{"compound": "ilmenite-type zinc metagermanate", "space_group": "No. 148", "method": "PBE+D3(BJ)", "theoretical widest gap near the Fermi level [eV]": 2.375, "theoretical gap between filled and empty levels [eV]": 2.375}
{"compound": "Cd3TeS2", "space_group": "No. 8", "system": "Sb dopant on a Te site, 1 in 6", "method": "r2SCANh", "remark": "doubtful: the result may have an error that comes from the set-up or the analysis", "theoretical widest gap near the Fermi level [eV]": 0.968}
{"compound": "ordered ZnTe0.25Se0.75", "space_group": "No. 215", "system": "neutral Te vacancy, 32-atom cell", "method": "HSE06@PBE", "theoretical widest gap near the Fermi level [eV]": 1.884, "theoretical gap between filled and empty levels [eV]": 1.884}
{"compound": "ordered Al0.75In0.25P", "space_group": "No. 215", "system": "neutral In vacancy, 32-atom cell", "method": "DFT (PBEsol)", "remark": "doubtful: the moment doesn't fit the electron count, so bands are partly filled on this k-mesh", "theoretical widest gap near the Fermi level [eV]": 1.206, "theoretical gap between filled and empty levels [eV]": 0.000}